Ta2Co3Ga [P63/mmc, #194] by DFT-r2SCAN → width of the hyperbolic region 0.00 eV, average interband ε₂ between 800 and 2500 nm 46